We ran B3LYP-D4/C-PCM on the second transition state in the aqueous cleavage of the Si-N bond of SiF2-NH in the ring SiF2NH(SiH2NH)3 (a cluster model of silicon nitride) by F⁻ (3 further explicit waters, etchant at 1 mol/L, associative path; at this point: H transfer) and found that its silicon–nitrogen separation along the bond to the leaving group is 1.733 angstrom and its imaginary frequency (absolute value) is 390 cm-1.
We ran B3LYP-D4/C-PCM on the intermediate formed in water when H₂PO₄⁻ cleaves the Si-N bond of Si(NHSiH₃)(NH₂)₂-NH₂ (cluster model of Si3N4) (3 further explicit waters, etchant at 1 mol/L, associative path; at this point: adduct) and found that its silicon–nitrogen separation along the bond to the leaving group is 2.057 angstrom, its new-bond length d(Si–O) is 1.772 angstrom and its angle between the newly formed bond and the leaving-group bond is 178 degrees.
When the transition state of the gas-phase silylation Ir(Me-amd)(CO)2 + Si2H6 → Ir(SiH3)(CO)2 + SiH3N(C(CH3)(NCH3))(CH3) (singlet path, step 2 of 2; Me-amd: N,N'-dimethylacetamidinate) is calculated with ωB97X-D3(BJ), the Si–N distance (bond formed in the reaction) is 2.70 angstrom and the MBO of the Si–N bond that forms in the reaction is 0.16.
We ran B3LYP-D4/C-PCM on the first transition state in the aqueous cleavage of the Si-N bond of Si(NHSiH3)2(NH2)-NHSiH3 (a cluster model of silicon nitride) by H2PO4⁻ (3 further explicit waters, etchant at 1 mol/L, associative path; at this point: Si-O forms) and found that its silicon–nitrogen separation along the bond to the leaving group is 1.749 angstrom, its imaginary frequency (absolute value) is 56 cm-1, its forming Si–O bond distance is 2.407 angstrom and its ∠(forming bond, bond to LG) is 177 degrees.
We ran B3LYP-D4/C-PCM on the third intermediate in the aqueous cleavage of the Si-N bond of Si(NHSiH3)2F-NHSiH3 (a cluster model of silicon nitride) by water (helped by acetic acid) (3 further explicit waters, etchant at 1 mol/L, associative path; at this point: adduct) and found that its silicon–nitrogen separation along the bond to the leaving group is 2.022 angstrom, its new-bond length d(Si–O) is 1.683 angstrom and its angle between the newly formed bond and the leaving-group bond is 86 degrees.
We ran B3LYP-D4/C-PCM on the third transition state in the aqueous cleavage of the Si-N bond of Si(OSiH3)2(NH2)-NHSiH3 (a cluster model of silicon oxynitride) by two HF (3 further explicit waters, etchant at 1 mol/L, its parts already together, associative path; at this point: Si-F forms) and found that its silicon–nitrogen separation along the bond to the leaving group is 1.927 angstrom, its imaginary frequency (absolute value) is 63 cm-1, its forming Si–F bond distance is 2.676 angstrom and its ∠(forming bond, bond to LG) is 93 degrees.
We ran B3LYP-D4/C-PCM on the first transition state in the aqueous cleavage of the Si-N bond of Si(NH2)2-NH in the ring Si(NH2)2NH(SiH2NH)3 (a cluster model of silicon nitride) by OH⁻ (3 further explicit waters, etchant at 1 mol/L, associative path; at this point: Si-O forms) and found that its silicon–nitrogen separation along the bond to the leaving group is 1.738 angstrom, its imaginary frequency (absolute value) is 146 cm-1, its forming Si–O bond distance is 2.466 angstrom and its ∠(forming bond, bond to LG) is 80 degrees.
We ran ωB97X-D3(BJ) on the ligand swap between SiH[N(CH₃)₂]3 and BH₃ in the gas phase, forming SiH₂[N(CH₃)₂]2 + BH₂N(CH₃)₂ and found that its distance between the Si and N atoms of the reacting bond in the first reactant is 1.72 angstrom, its Si-N Mayer BO (reacting bond, reactant 1) is 1.14, its Si partial charge in the first reactant (Hirshfeld scheme) is 0.41 e, its length of the boron–hydrogen bond that reacts in the second reactant is 1.20 angstrom, its Mayer bond order of the reacting B-H bond in the second reactant is 0.98 and its charge on the boron centre in the second reactant by Hirshfeld partitioning is 0.18 e.
We ran B3LYP-D4/C-PCM on the first activated complex in the rupture of the Si–N linkage of Si(NHSiH₃)(OH)₂-NHSiH₃ (cluster representing silicon nitride) by H2O with the participation of NH₃ in the aqueous phase (3 further explicit waters, etchant at 1 mol/L, associative path; at this point: Si-O forms and H transfer) and found that its silicon–nitrogen separation along the bond to the leaving group is 1.737 angstrom, its imaginary frequency (absolute value) is 699 cm-1, its forming Si–O bond distance is 1.932 angstrom and its ∠(forming bond, bond to LG) is 87 degrees.
We ran B3LYP-D4/C-PCM on TS3 (aq.) of F⁻ etching of the Si-N bond in cluster SiF₃-N(SiH₃)₂ modelling Si3N4 (2 further explicit waters, etchant at 1 mol/L, associative path; at this point: 2 H transfers) and found that its silicon–nitrogen separation along the bond to the leaving group is 1.954 angstrom and its imaginary frequency (absolute value) is 1331 cm-1.
We ran B3LYP-D4/C-PCM on the fourth transition state (TS4) of HF attack on the Si-N bond of the silicon nitride model cluster Si(NHSiH₃)F₂-NHSiH₃ in water (3 further explicit waters, etchant at 1 mol/L, associative path; at this point: Si-N breaks) and found that its silicon–nitrogen separation along the bond to the leaving group is 2.825 angstrom and its imaginary frequency (absolute value) is 84 cm-1.
We ran ωB97X-D3(BJ) on the gas-phase addition MoO2Br2 + SiH3N(CH3)2 → MoO(N(CH3)2)(SiH3O)Br2 and found that its separation in the product of the silicon and nitrogen atoms whose bond was cleaved is 4.51 angstrom, its Si–N Mayer bond order in the product (broken bond) is 0.00, its newly formed Mo–N bond distance in the product is 1.87 angstrom, its Mayer's bond order for the new molybdenum-nitrogen bond in the reaction product is 1.25, its newly formed Si–O bond distance in the product is 1.65 angstrom and its Mayer's bond order for the new silicon-oxygen bond in the reaction product is 1.00.
When the third transition state in the aqueous cleavage of the Si-N bond of SiF3-N(SiH3)2 (a cluster model of silicon nitride) by acid hydrolysis with H3O⁺ (1 further explicit water, etchant at 1 mol/L, associative path; at this point: Si-N breaks and H transfer) is calculated with B3LYP-D4/C-PCM, the silicon–nitrogen separation along the bond to the leaving group is 2.587 angstrom and the imaginary frequency (absolute value) is 118 cm-1.
When the third transition state in the aqueous cleavage of the Si-N bond of Si(CH3)(OH)2-NHSiH3 (a cluster model of SiCN) by F⁻ with NH4⁺ (3 further explicit waters, etchant at 1 mol/L, its parts already together, associative path; at this point: Si-N breaks) is calculated with B3LYP-D4/C-PCM, the silicon–nitrogen separation along the bond to the leaving group is 2.477 angstrom and the imaginary frequency (absolute value) is 129 cm-1.
We ran B3LYP-D4/C-PCM on the first transition state in the aqueous cleavage of the Si-N bond of SiF3-NHSiH3 (a cluster model of silicon nitride) by acid hydrolysis with H3O⁺ (no further explicit waters, etchant at 1 mol/L, associative path; at this point: Si-O forms) and found that its silicon–nitrogen separation along the bond to the leaving group is 1.774 angstrom, its imaginary frequency (absolute value) is 93 cm-1, its forming Si–O bond distance is 2.796 angstrom and its ∠(forming bond, bond to LG) is 68 degrees.
We ran B3LYP-D4/C-PCM on the third transition state in the aqueous cleavage of the Si-N bond of Si(OSiH3)2(NH2)-NHSiH3 (a cluster model of silicon oxynitride) by HF with HCl (3 further explicit waters, etchant at 1 mol/L, its parts already together, associative path; at this point: Si-O forms) and found that its silicon–nitrogen separation along the bond to the leaving group is 1.921 angstrom, its imaginary frequency (absolute value) is 83 cm-1, its forming Si–O bond distance is 2.876 angstrom and its ∠(forming bond, bond to LG) is 95 degrees.
We ran B3LYP-D4/C-PCM on the first transition state for hydrolysis of the Si-N bond of the SiCN cluster model SiF₃-N(CH₃)SiH₃ in aqueous solution (3 further explicit waters, in pure water, associative path; at this point: Si-O forms) and found that its silicon–nitrogen separation along the bond to the leaving group is 1.689 angstrom, its imaginary frequency (absolute value) is 150 cm-1, its forming Si–O bond distance is 2.311 angstrom and its ∠(forming bond, bond to LG) is 88 degrees.
We ran B3LYP-D4/C-PCM on the third transition state in the aqueous cleavage of the Si-N bond of Si(NHSiH3)2(NH2)-NHSiH3 (a cluster model of silicon nitride) by two HF (3 further explicit waters, etchant at 1 mol/L, its parts already together, associative path; at this point: Si-N breaks) and found that its silicon–nitrogen separation along the bond to the leaving group is 2.489 angstrom and its imaginary frequency (absolute value) is 157 cm-1.
When the first transition state in the aqueous cleavage of the Si-N bond of SiF3-NHSiH3 (a cluster model of silicon nitride) by OH⁻ (6 further explicit waters, etchant at 1 mol/L, associative path; at this point: Si-O forms and H transfer) is calculated with B3LYP-D4/C-PCM, the silicon–nitrogen separation along the bond to the leaving group is 1.671 angstrom, the imaginary frequency (absolute value) is 42 cm-1, the forming Si–O bond distance is 2.987 angstrom and the ∠(forming bond, bond to LG) is 72 degrees.
We ran ωB97X-D3(BJ) on the transition state of the gas-phase ligand exchange Co(Me-amd)2 + SiH2Cl2 → Co(Me-amd)Cl + SiH2ClN(C(CH3)(NCH3))(CH3) (quartet path, step 2 of 2; Me-amd: N,N'-dimethylacetamidinate) and found that its Si–N distance (bond formed in the reaction) is 1.84 angstrom and its MBO of the Si–N bond that forms in the reaction is 0.84.
We ran B3LYP-D4/C-PCM on the second transition state in the aqueous cleavage of the Si-N bond of Si(NHSiH3)(NH2)2-NHSiH3 (a cluster model of silicon nitride) by HO2⁻ (keeping its O-O bond) (3 further explicit waters, etchant at 1 mol/L, associative path; at this point: Si-N breaks and H transfer) and found that its silicon–nitrogen separation along the bond to the leaving group is 1.992 angstrom and its imaginary frequency (absolute value) is 868 cm-1.
We ran B3LYP-D4/C-PCM on the sixth transition state in the aqueous cleavage of the Si-N bond of Si(NH2)3-N(SiH3)2 (a cluster model of silicon nitride) by HF with H3PO4 (3 further explicit waters, etchant at 1 mol/L, its parts already together, associative path; at this point: H transfer) and found that its silicon–nitrogen separation along the bond to the leaving group is 1.819 angstrom and its imaginary frequency (absolute value) is 454 cm-1.
We ran B3LYP-D4/C-PCM on the intermediate in the aqueous cleavage of the Si-N bond of Si(OH)3-NHSiH3 (a cluster model of silicon nitride) by OH⁻ (no further explicit waters, etchant at 1 mol/L, associative path; at this point: adduct) and found that its silicon–nitrogen separation along the bond to the leaving group is 1.749 angstrom.
When TS3 of the acid hydrolysis of the Si-N bond in SiF₃-NHSiH₃ (a silicon nitride cluster model) with H₃O⁺ in water (2 further explicit waters, etchant at 1 mol/L, associative path; at this point: Si-O forms) is calculated with B3LYP-D4/C-PCM, the silicon–nitrogen separation along the bond to the leaving group is 1.887 angstrom, the imaginary frequency (absolute value) is 61 cm-1, the forming Si–O bond distance is 3.041 angstrom and the ∠(forming bond, bond to LG) is 65 degrees.